First-principles data

reaction GeH(OH)2-GeH3 + OH⁻ (Ge-Ge cleavage, aqueous, Ge cluster model), extra explicit waters: 3, etchant: 1 M, mechanism: associative | ωB97M-V/SMD//B3LYP-D4 (remark: this method missed its lab check; the change with temperature is unreliable; ωB97M-V's barriers for Ge and SiGe are far above those from measured etch rates) | ΔG‡(80 °C, largest rise from reactants or any earlier minimum) 86.3 kJ mol⁻¹ | log10 of the Eyring rate constant per bond (s⁻¹) at 80 °C and 1 M etchant 0.1
the aqueous cleavage of the In-As bond of InCl2(H2O)-AsH2 (a cluster model of InAs) by HCl, 3 further explicit waters, etchant at 1 mol/L, its parts already together, a path on which the metal first binds the new group | ωB97M-V/SMD//B3LYP-D4 (remark: this method missed its lab check; the change with temperature is unreliable; the metal has fewer neighbors than in many solids, so may react far more easily than its film; the metal may hold too few waters; ωB97M-V's barriers on metals are below measured ones) | ΔG‡(80 °C, largest rise from reactants or any earlier minimum) 51.4 kJ mol⁻¹ | log10 of the Eyring rate constant per bond (s⁻¹) at 80 °C and 1 M preassociated etchant 5.3
OH⁻-mediated cleavage of the P-O bond of PH(O)(OCH2CH3)-OCH2CH3 in water, extra explicit waters: 3, etchant: 1 M, mechanism: associative | ωB97M-V/SMD//B3LYP-D4 (remark: this method missed its lab check; the change with temperature is unreliable) | ΔG‡(80 °C, largest rise from reactants or any earlier minimum) 77.3 kJ mol⁻¹ | log10 of the Eyring rate constant per bond (s⁻¹) at 80 °C and 1 M etchant 1.4
the aqueous cleavage of the Ge-O bond of GeCl(OH)2-OGeH3 (a cluster model of GeO2) by H2O2 (keeping its O-O bond), 3 further explicit waters, etchant at 1 mol/L, associative path | ωB97M-V/SMD//B3LYP-D4 (remark: this method missed its lab check; the change with temperature is unreliable) | ΔG‡(80 °C, largest rise from reactants or any earlier minimum) 59.1 kJ mol⁻¹ | log10 of the Eyring rate constant per bond (s⁻¹) at 80 °C and 1 M etchant 4.1
aqueous cleavage of the Si-O bond of Si(CH3)-O at a corner of the cage Si4O6, whose other corners bear H (a cluster model of a low-k organosilicate) by HF2⁻, extra explicit waters: 3, etchant: 1 M, mechanism: associative | ωB97M-V/SMD//B3LYP-D4 (remark: this method missed its lab check; the change with temperature is unreliable) | ΔG‡(80 °C, largest rise from reactants or any earlier minimum) 55.6 kJ mol⁻¹ | log10 of the Eyring rate constant per bond (s⁻¹) at 80 °C and 1 M etchant 4.6
Ti-O bond-breaking reaction in wet etching of Ti silicate by aqueous HCl (cluster model Ti(OH)3-OSi(OH)3), 3 additional explicit water molecules, 1 M preassociated etchant, incoming ligand binds to the metal first | ωB97M-V/SMD//B3LYP-D4 (remark: this method missed its lab check; the change with temperature is unreliable; the metal has fewer neighbors than in many solids, so may react far more easily than its film; the metal may hold too few waters; ωB97M-V's barriers on metals are below measured ones; forms with a further bridge, which can be much lower, were left out) | ΔG‡(80 °C, largest rise from reactants or any earlier minimum) 41.9 kJ mol⁻¹ | log10 of the Eyring rate constant per bond (s⁻¹) at 80 °C and 1 M preassociated etchant 6.7
wet-etch step in which F⁻(aq) cleaves the Si-Si bond of Si(GeH3)2(OH)-SiH3 (cluster model of SiGe), extra explicit waters: 3, etchant: 1 M, mechanism: associative | ωB97M-V/SMD//B3LYP-D4 (remark: this method missed its lab check; the change with temperature is unreliable) | ΔG‡(80 °C, largest rise from reactants or any earlier minimum) 77.4 kJ mol⁻¹ | log10 of the Eyring rate constant per bond (s⁻¹) at 80 °C and 1 M etchant 1.4
the aqueous cleavage of the Ge-Si bond of GeH-Si at a corner of a ten-atom cage cut from silicon and capped with H, as on a (111) face, with Si elsewhere (a cluster model of SiGe) by water, 3 further explicit waters, in pure water, direct path with no adduct | ωB97M-V/SMD//B3LYP-D4 (remark: this method missed its lab check; the change with temperature is unreliable; ωB97M-V's barriers for Ge and SiGe are far above those from measured etch rates) | ΔG‡(80 °C, largest rise from reactants or any earlier minimum) 203.5 kJ mol⁻¹ | log10(k_Eyring/s⁻¹) per bond at 80 °C in pure water -17.2 | ΔG‡(160 °C, largest rise from reactants or any earlier minimum) 215.7 kJ mol⁻¹ | log10(k_Eyring/s⁻¹) per bond at 160 °C in pure water -13.1
aqueous cleavage of the Ge-Ge bond of GeH2(GeH3)-GeH3 (a cluster model of germanium) by two HF, reactants plus 3 explicit H2O, preformed etchant complex conc. 1 M, direct non-adduct route | ωB97M-V/SMD//B3LYP-D4 (remark: this method missed its lab check; the change with temperature is unreliable; ωB97M-V's barriers for Ge and SiGe are far above those from measured etch rates) | ΔG‡(80 °C, largest rise from reactants or any earlier minimum) 172.9 kJ mol⁻¹ | log10 of the Eyring rate constant per bond (s⁻¹) at 80 °C and 1 M preassociated etchant -12.7
the aqueous cleavage of the Hf-O bond of Hf(OH)3-OSi(OH)3 (a cluster model of a silicate of Hf) by OH⁻, 3 further explicit waters, etchant at 1 mol/L, hydrolysis | ωB97M-V/SMD//B3LYP-D4 (remark: this method missed its lab check; the change with temperature is unreliable; the metal has fewer neighbors than in many solids, so may react far more easily than its film; the metal may hold too few waters; ωB97M-V's barriers on metals are below measured ones; forms with a further bridge, which can be much lower, were left out) | ΔG‡(80 °C, largest rise from reactants or any earlier minimum) 56.8 kJ mol⁻¹ | log10 of the Eyring rate constant per bond (s⁻¹) at 80 °C and 1 M etchant 4.5
wet-chemical oxidation of the Ge-Si bond in native-oxide-capped SiGe (Ge(OSiH3)3-SiH3 cluster) by aqueous PAA (peracetic acid), explicit solvation by 3 extra waters, 1 molar etchant, oxidation in more than one elementary step | ωB97M-V/SMD//B3LYP-D4 (remark: this method missed its lab check; the change with temperature is unreliable; ωB97M-V's barriers for Ge and SiGe are far above those from measured etch rates) | ΔG‡(80 °C, largest rise from reactants or any earlier minimum) 58.6 kJ mol⁻¹ | log10 of the Eyring rate constant per bond (s⁻¹) at 80 °C and 1 M etchant 4.2
Si-H bond cleavage in SiH(SiH3)2-H (Si cluster model) by aqueous F⁻, 1 further explicit water, etchant at 1 mol/L, associative path | ωB97M-V/SMD//B3LYP-D4 (remark: this method missed its lab check; the change with temperature is unreliable; with so few waters the separated reactants lie too high, so the etchant seems too reactive) | ΔG‡(80 °C, largest rise from reactants or any earlier minimum) 78.2 kJ mol⁻¹ | log10 of the Eyring rate constant per bond (s⁻¹) at 80 °C and 1 M etchant 1.3
Si(NH2)(OH)2-OSiH3 + HF2⁻ reaction in water (Si–O cleavage, silicon oxynitride cluster model), extra explicit waters: 3, etchant: 1 M, mechanism: associative | ωB97M-V/SMD//B3LYP-D4 (remark: this method missed its lab check; the change with temperature is unreliable; probably overstates the barrier, as another protonated group would leave first) | ΔG‡(80 °C, largest rise from reactants or any earlier minimum) 60.9 kJ mol⁻¹ | log10 of the Eyring rate constant per bond (s⁻¹) at 80 °C and 1 M etchant 3.9
the aqueous cleavage of the Si-N bond of Si(CH3)2(NH2)-NHSiH3 (a cluster model of SiCN) by water (helped by H3PO4), 3 further explicit waters, etchant at 1 mol/L, associative path | ωB97M-V/SMD//B3LYP-D4 (remark: this method missed its lab check; the change with temperature is unreliable; ωB97M-V's Si-N barriers are far below those from measured etch rates) | ΔG‡(80 °C, largest rise from reactants or any earlier minimum) 45.5 kJ mol⁻¹ | log10 of the Eyring rate constant per bond (s⁻¹) at 80 °C and 1 M etchant 6.1 | ΔG‡(160 °C, largest rise from reactants or any earlier minimum) 56.3 kJ mol⁻¹ | log10 of the Eyring rate constant per bond (s⁻¹) at 160 °C and 1 M etchant 6.2
acidic Si–C hydrolysis (cluster: Si(OH)F2-CH3, model for: low-k SiCOH, etchant: aq. H3O⁺), extra explicit waters: 3, etchant: 1 M, mechanism: associative | ωB97M-V/SMD//B3LYP-D4 (remark: this method missed its lab check; the change with temperature is unreliable; probably too high, as the hydronium must stay beside the bond) | ΔG‡(80 °C, largest rise from reactants or any earlier minimum) 202.1 kJ mol⁻¹ | log10 of the Eyring rate constant per bond (s⁻¹) at 80 °C and 1 M etchant -17.0 | ΔG‡(160 °C, largest rise from reactants or any earlier minimum) 217.6 kJ mol⁻¹ | log10 of the Eyring rate constant per bond (s⁻¹) at 160 °C and 1 M etchant -13.3
Ga–N bond cleavage in Ga(OH)2(H2O)-NHGa(OH)2(H2O) (a cluster model of GaN) by HBr in aqueous solution, 3 additional explicit water molecules, 1 M preassociated etchant, incoming ligand binds to the metal first | ωB97M-V/SMD//B3LYP-D4 (remark: this method missed its lab check; the change with temperature is unreliable; the metal has fewer neighbors than in many solids, so may react far more easily than its film; the metal may hold too few waters; ωB97M-V's barriers on metals are below measured ones; forms with a further bridge, which can be much lower, were left out) | ΔG‡(80 °C, largest rise from reactants or any earlier minimum) 57.3 kJ mol⁻¹ | log10 of the Eyring rate constant per bond (s⁻¹) at 80 °C and 1 M preassociated etchant 4.4